We ran HSE06 hybrid DFT on interstitial O near the interface of SiO<sub>2</sub> on the polar faces of 4H-SiC (Si-face 4H-SiC(0001)/SiO<sub>2</sub> interface 1, 4.6 Å on the 4H-SiC side, 1 C + 1 Si coordination for charge 0, 3 Si coordination for charge -2) (remark: one site in one model) and found that its spin-only total magnetic moment of the supercell, charge state 0 is 0.00 μB, its closest-neighbor bond length of the O atom, to C, charge state 0 is 1.393 Å and its IAO charge of the O atom, charge state 0 is -0.67 e. We ran HSE06 hybrid DFT on a Si vacancy near the SiO<sub>2</sub>/Si(111) interface (1.9 Å from interface 1 into the Si, bonded to 4 Si atoms) (remark: one site in one model) and found that its spin-only total magnetic moment of the supercell, charge state +1 is 1 μB, its d(Si–Si), shortest across the vacancy in the +1 charge state is 2.73 Å and its largest local magnetic moment by Hirshfeld analysis, on Si, charge state +1 is 0.46 μB. When an N vacancy with added F near the interface of Si3N4 on the polar faces of GaN (1.5 Å into the amorphous Si3N4 from interface 1, the Ga face, (0001), of GaN against Si3N4) is calculated with HSE06 hybrid DFT (remark: one site in one model; the defect moves or rebonds away from this site), the spin-only total magnetic moment of the supercell, charge state +1 is 1 μB, the closest-neighbor bond length of the F atom, to Si, charge state +1 is 1.723 Å, the IAO charge of the F atom, charge state +1 is -0.46 e and the largest local magnetic moment by Hirshfeld analysis, on Si, charge state +1 is 0.27 μB. We ran HSE06 hybrid DFT on N on O's site near the interface of Al2O3 on GaN(0001) (4.7 Å into the amorphous Al2O3 from interface 1, the Ga face, (0001), of GaN against Al2O3, at a site bonded to 3 Al) (remark: one site in one model) and found that its spin-only total magnetic moment of the supercell, charge state 0 is 1 μB, its closest-neighbor bond length of the N atom, to Al, charge state 0 is 1.842 Å, its IAO charge of the N atom, charge state 0 is -0.77 e and its largest local magnetic moment by Hirshfeld analysis, on N, charge state 0 is 0.74 μB. When an O vacancy with 2 N in place of 2 O beside it near the interface of amorphous HfO2 on monolayer MoS2 (1.1 Å deep in a-HfO<sub>2</sub>, measured from interface 1) is calculated with HSE06+D3(BJ) (remark: one site in one model; involves a charge at which two N have bonded as N2 or its anion), the spin-only total magnetic moment of the supercell, charge state +4 is 0.00 μB. We ran HSE06 hybrid DFT on near-interfacial V_O in an amorphous La<sub>2</sub>O<sub>3</sub>/HfO<sub>2</sub> bilayer, both layers amorphous (mixed Hf/La coordination (3 Hf, 1 La), 0.4 Å inside a-HfO<sub>2</sub> from interface 2) (remark: one site in one model) and found that its spin-only total magnetic moment of the supercell, charge state +1 is 1 μB, its d(Hf–Hf), shortest across the vacancy in the +1 charge state is 3.59 Å and its largest local magnetic moment by Hirshfeld analysis, on Hf, charge state +1 is 0.46 μB. When O_i close to the Ge(001)–Al<sub>2</sub>O<sub>3</sub> boundary (0.1 Å into the amorphous Al2O3 from interface 2, the lower (001) face of Ge against Al2O3, bonded to 1 Al + 2 Ge at charge 0, bonded to 2 Ge at charge -2) is calculated with HSE06 hybrid DFT (remark: one site in one model; its rebonding leaves an atom further out short of a bond; the defect moves or rebonds away from this site), the spin-only total magnetic moment of the supercell, charge state -2 is 0.00 μB, the closest-neighbor bond length of the O atom, to Ge, charge state -2 is 1.734 Å and the IAO charge of the O atom, charge state -2 is -0.78 e. When O-deficient site (V_O) with added H close to the a-HfO<sub>2</sub>/a-SiO<sub>2</sub> interface (2.7 Å deep in a-HfO<sub>2</sub>, measured from interface 1) is calculated with HSE06 hybrid DFT (remark: one site in one model; the passivant doesn't stay bonded at the defect), the spin-only total magnetic moment of the supercell, charge state +3 is 0.00 μB, the closest-neighbor bond length of the H atom, to O, charge state +3 is 0.998 Å and the IAO charge of the H atom, charge state +3 is 0.38 e. We ran HSE06 hybrid DFT on O-deficient site (V_O) with added F close to the a-Al<sub>2</sub>O<sub>3</sub>/a-SiO<sub>2</sub> interface (0.5 Å deep in a-Al<sub>2</sub>O<sub>3</sub>, measured from interface 2) (remark: one site in one model) and found that its spin-only total magnetic moment of the supercell, charge state -1 is 0.00 μB, its closest-neighbor bond length of the F atom, to Al, charge state -1 is 1.748 Å and its IAO charge of the F atom, charge state -1 is -0.49 e. We ran HSE06 hybrid DFT on the As_Si point defect near the interface of SiO<sub>2</sub> on Si<sub>3</sub>N<sub>4</sub> (mixed N/O coordination (1 N, 3 O), 1.1 Å inside a-SiO<sub>2</sub> from interface 2) (remark: one site in one model) and found that its spin-only total magnetic moment of the supercell, charge state 0 is 1 μB, its closest-neighbor bond length of the As atom, to O, charge state 0 is 1.739 Å, its IAO charge of the As atom, charge state 0 is 1.57 e and its largest local magnetic moment by Hirshfeld analysis, on As, charge state 0 is 0.43 μB. When a single nitrogen atom on a suspended single-layer 1H-WS<sub>2</sub> membrane with one sulfur atom missing from its upper side (where it ends up when dropped from above) is calculated with HSE06-D3(BJ) on r²SCAN+rVV10 geometries, the M<sub>tot</sub> (spin) is 1 μB and the calculated band gap at Γ for a periodic sheet of 80 atoms is 0.70 eV. We ran HSE06 hybrid DFT on an O vacancy near the interface of monoclinic ZrO<sub>2</sub> with its (001) face on amorphous SiO<sub>2</sub> (site 2.6 Å inside monoclinic ZrO<sub>2</sub>, counted from interface 2, coordinated to 4 Zr) (remark: one site in one model) and found that its spin-only total magnetic moment of the supercell, charge state +1 is 1 μB, its d(Zr–Zr), shortest across the vacancy in the +1 charge state is 3.47 Å and its largest local magnetic moment by Hirshfeld analysis, on Zr, charge state +1 is 0.23 μB. When a vacant As site close to the coherent, pseudomorphic In<sub>0.5</sub>Al<sub>0.5</sub>As/In<sub>0.5</sub>Ga<sub>0.5</sub>As(001) interface (3.7 Å from interface 1 on the In<sub>0.5</sub>Ga<sub>0.5</sub>As side, at a site with 2 Ga and 2 In nearest neighbours) is calculated with HSE06 hybrid DFT (remark: one site in one model), the spin-only total magnetic moment of the supercell, charge state +1 is 0.00 μB and the d(In–In), shortest across the vacancy in the +1 charge state is 3.05 Å. We ran rev-vdW-DF2 on r²SCAN+rVV10 geometries on one S atom on suspended h-BN monolayer with 6 O atoms substituted at the rim of a four-atom vacancy made of one N and its three neighbours (at its landing site) and found that its M<sub>tot</sub> (spin) is 2 μB. When interstitial hydrogen close to the interface between HfO<sub>2</sub> and GaN(0001) (0.1 Å from interface 2 toward the GaN bulk, N-polar GaN(000-1) in contact with HfO<sub>2</sub>, +1 charge state bonded to 1 N, -1 charge state bonded to 3 Hf) is calculated with HSE06 hybrid DFT (remark: one site in one model), the spin-only total magnetic moment of the supercell, charge state -1 is 0.00 μB, the closest-neighbor bond length of the H atom, to Hf, charge state -1 is 1.912 Å and the IAO charge of the H atom, charge state -1 is -0.19 e. When the Ti-on-W substitutional defect in unsupported monolayer 2H-WSe<sub>2</sub> subjected to 2% equibiaxial compression is calculated with HSE06 hybrid DFT (remark: the spin is unsure; such sites, shapes and spins missed their lab check), the total magnetic moment (spin only) in charge state +1 is 3 μB and the total magnetic moment (spin only) in charge state 0 is 2 μB. When an O-decorated N vacancy near the interface of Al<sub>0.25</sub>Ga<sub>0.75</sub>N grown pseudomorphically on GaN(0001) (1.0 Å into the Al0.25Ga0.75N from interface 1, the Ga face, (0001), of GaN against Al0.25Ga0.75N) is calculated with HSE06 hybrid DFT (remark: one site in one model), the spin-only total magnetic moment of the supercell, charge state +1 is 0.00 μB, the closest-neighbor bond length of the O atom, to Ga, charge state +1 is 2.027 Å and the IAO charge of the O atom, charge state +1 is -0.70 e. We ran HSE06 hybrid DFT on near-interface N_O in an a-Al<sub>2</sub>O<sub>3</sub>/a-InGaZn<sub>4</sub>O<sub>7</sub> stack (mixed Al/Zn coordination (2 Al, 1 Zn), 0.8 Å inside a-Al<sub>2</sub>O<sub>3</sub> from interface 1) (remark: one site in one model) and found that its spin-only total magnetic moment of the supercell, charge state -1 is 0.00 μB, its closest-neighbor bond length of the N atom, to Al, charge state -1 is 1.781 Å and its IAO charge of the N atom, charge state -1 is -1.29 e. We ran HSE06+D3(BJ) on the O interstitial near the amorphous HfO<sub>2</sub>/monolayer WSe<sub>2</sub> interface (0.1 Å into the monolayer WSe2 from interface 1, bonded to 1 Hf + 1 Se at charge 0, bonded to 3 Hf at charge -2) (remark: one site in one model) and found that its spin-only total magnetic moment of the supercell, charge state 0 is 0.00 μB, its closest-neighbor bond length of the O atom, to Se, charge state 0 is 1.701 Å and its IAO charge of the O atom, charge state 0 is -0.79 e. We ran HSE06 hybrid DFT on an O vacancy with added H near the interface of SiO<sub>2</sub> on the polar faces of Al<sub>0.25</sub>Ga<sub>0.75</sub>N (d = 1.0 Å into a-SiO<sub>2</sub> from the metal-polar (0001) Al<sub>0.25</sub>Ga<sub>0.75</sub>N interface (#1)) (remark: one site in one model) and found that its spin-only total magnetic moment of the supercell, charge state 0 is 1 μB, its closest-neighbor bond length of the H atom, to Al, charge state 0 is 1.574 Å, its IAO charge of the H atom, charge state 0 is -0.20 e and its largest local magnetic moment by Hirshfeld analysis, on Si, charge state 0 is 0.63 μB. When O_i close to the Si(001)–Si<sub>4</sub>O<sub>5</sub>N<sub>2</sub> boundary (0.5 Å into the amorphous Si4O5N2 from interface 1, bonded to 2 Si at charge 0) is calculated with HSE06 hybrid DFT (remark: one site in one model; the defect moves or rebonds away from this site), the spin-only total magnetic moment of the supercell, charge state 0 is 0.00 μB, the closest-neighbor bond length of the O atom, to Si, charge state 0 is 1.612 Å and the IAO charge of the O atom, charge state 0 is -0.91 e. We ran HSE06 hybrid DFT on interstitial hydrogen close to the interface between Al<sub>2</sub>O<sub>3</sub> and In<sub>0.5</sub>Ga<sub>0.5</sub>As(110) (0.1 Å into the In0.5Ga0.5As from interface 2, the lower (110) face of In0.5Ga0.5As against Al2O3, bonded to 1 As at charge +1, bonded to 1 Ga at charge -1) (remark: one site in one model) and found that its spin-only total magnetic moment of the supercell, charge state -1 is 0.00 μB, its closest-neighbor bond length of the H atom, to Ga, charge state -1 is 1.606 Å and its IAO charge of the H atom, charge state -1 is -0.16 e. When N_O with added H near the a-Al<sub>2</sub>O<sub>3</sub>/a-InGaZnO<sub>4</sub> interface (2.7 Å deep in a-Al<sub>2</sub>O<sub>3</sub>, measured from interface 1) is calculated with HSE06 hybrid DFT (remark: one site in one model; the passivant doesn't stay bonded at the defect), the spin-only total magnetic moment of the supercell, charge state +3 is 1 μB and the largest local magnetic moment by Hirshfeld analysis, on N, charge state +3 is 0.62 μB. We ran HSE06 hybrid DFT on a Si vacancy near the interface in a Hf<sub>0.5</sub>Zr<sub>0.5</sub>O<sub>2</sub>/SiO<sub>2</sub>/Si(001) stack (4-fold Si-coordinated site in Si, 1.7 Å away from interface 1, where the upper Si(001) face meets SiO<sub>2</sub>) (remark: one site in one model; the defect moves or rebonds away from this site) and found that its spin-only total magnetic moment of the supercell, charge state +2 is 0.00 μB and its d(Si–Si), shortest across the vacancy in the +2 charge state is 3.00 Å.